First-principles data

According to r²SCAN+rVV10 with HSE06 band edges, the CaZn₂P₂ (101̄1)/Xe (111) heterojunction has a VBO (CaZn₂P₂ − Xe) of 4.29 eV and a CBO (CaZn₂P₂ − Xe) of -1.18 eV.

According to r²SCAN+rVV10 with HSE06 band edges, Gd₂BiO₂ (001)/BaSrTi₂O₆ (110) [perovskite (100)] (remark: this method failed a lab check: a barrier's change between two metals on one substrate; 4f levels left out) has an electron barrier height of -0.0132 eV and a hole barrier height of 3.32 eV.

According to r²SCAN+rVV10, SrGa₄ (101) on a hexagonal MoS₂ (0001) substrate (remark: this method failed a lab check: work of separation) has an interface separation energy of 0.869 J/m².

At the r²SCAN+rVV10 level, ScNi₂ (111) on a PrOCl (001) substrate (remark: this method failed a lab check: work of separation) shows an interface separation energy of 0.693 J/m².

At the r²SCAN+rVV10 level, ErNiSb (110) on a LaYO₃ (001) substrate shows an interface separation energy of 1.97 J/m² and a shortest distance across the interface of 1.96 Å.

According to r²SCAN+rVV10, Ca₂Sn (100) on a Sb₂TeSe₂ (0001) substrate has an interface separation energy of 0.941 J/m² and a shortest distance across the interface of 2.95 Å.

According to r²SCAN, for its lowest face, LaMoN₃ (C2/c) has an E_surf of 0.84 J/m² and an ionisation potential (IP) of the facet of 4.94 eV.

At the r²SCAN+rVV10 with HSE06 band edges level, the Al (100)–MoSi₂N₄ monolayer interface (remark: this method failed a lab check: a barrier's change between two contacts, against spectra) shows an electron barrier height of 0.684 eV and a hole barrier height of 1.69 eV.

According to r²SCAN+rVV10, MoN-terminated MoN (112̄0) covered by Mo (110) has a work of interfacial separation per unit area of 4.55 J/m², a metal–substrate work of adhesion Wa (not exceeding 2σ_metal) of 4.55 J/m², a contact angle θ of 69.5 ° and an interfacial distance of 1.78 Å.

At the r²SCAN+rVV10 with HSE06 band edges level, AlF₃ (011̄2) covered by In (101) shows an electron barrier height of 1.36 eV.

According to r²SCAN+rVV10, TiGa₃ (001) on an Au (100) substrate, lattice match 2 has an interface separation energy of 2.94 J/m², a shortest distance across the interface of 2.58 Å and a ΔΦ (TiGa₃ relative to Au) of -0.776 eV.

At the r²SCAN+rVV10 with HSE06 band edges level, Nb₃Si₂ (110)/KMgF₃ (110) (remark: this method failed a lab check: a barrier's change between two metals on one substrate) shows an electron barrier height of 2.59 eV and a hole barrier height of 7.21 eV.

At the r²SCAN+rVV10 level, Sn (110) on a Ta₅B₆ (010) substrate shows a shortest distance across the interface of 2.30 Å.

At the HSE06+SOC level, the GaAs/In₀.₂₅Al₀.₀₆₂₅Ga₀.₆₈₇₅As₀.₆₈₇₅P₀.₃₁₂₅ interface (substrate: GaAs(001)) shows a CBO (In₀.₂₅Al₀.₀₆₂₅Ga₀.₆₈₇₅As₀.₆₈₇₅P₀.₃₁₂₅ − GaAs) of 0.00569 eV, a VBO (GaAs − In₀.₂₅Al₀.₀₆₂₅Ga₀.₆₈₇₅As₀.₆₈₇₅P₀.₃₁₂₅) of 0.0960 eV, a calculated energy gap of GaAs of 1.30 eV and a calculated energy gap of In₀.₂₅Al₀.₀₆₂₅Ga₀.₆₈₇₅As₀.₆₈₇₅P₀.₃₁₂₅ of 1.41 eV.

At the HSE06+SOC level, the HgₓMg₁₋ₓTe (x = 0.3125)/CdTe interface (substrate: CdTe(110)) shows a CBO (CdTe − Hg₀.₃₁₂₅Mg₀.₆₈₇₅Te) of -0.0590 eV, a VBO (Hg₀.₃₁₂₅Mg₀.₆₈₇₅Te − CdTe) of -0.232 eV, a calculated energy gap of Hg₀.₃₁₂₅Mg₀.₆₈₇₅Te of 1.56 eV and a calculated energy gap of CdTe of 1.27 eV.

According to r²SCAN with HSE06 band edges, the ZrO₂/AgNb interface (remark: a learned potential made the glass; doubtful) has a hole barrier height of 3.98 eV.